Computed values

Q: What does MS2 give for Hf2 Ir1 Nb1 O8 (Cmm2) (uniaxial [100] strain of -2.4%)?
A: The calculated band gap is 0.62 eV.

Task: estimate the GFN1-xTB (tight binding) result for Pt7 Sb1 (Fm-3m).
Answer: cell volume per atom 15.8 Å^3/atom